Calculated properties

When Pt3In2 (P6_3/mmc) is calculated with r²SCAN+rVV10, the density is 14.56 g/cm3, the decomposition energy ΔEd (compound minus competing phases) is -25 meV per atom, the E_coh is 5.30 eV/atom and the density of states at the Fermi energy is 0.14 per eV per atom.
In the lab, BaO2 (I4/mmm) shows a density of 5.43 g/cm³ (tetragonal). When tetragonal barium peroxide is calculated with r2SCAN, the density is 5.65 g/cm3 and the E_coh is 4.66 eV/atom.
In the lab, LuN (Fm-3m) shows a density of 11.59 g/cm³ (cubic, theoretical). We ran r2SCAN on B1 lutetium nitride and found that its density is 11.81 g/cm3, its decomposition energy ΔEd (compound minus competing phases) is -730 meV per atom and its E_coh is 6.63 eV/atom.
We ran r2SCAN on Cu16Zn7MnSn8S32 (I-4) and found that its density is 4.57 g/cm3, its decomposition energy ΔEd (compound minus competing phases) is 3 meV per atom and its E_coh is 3.65 eV/atom.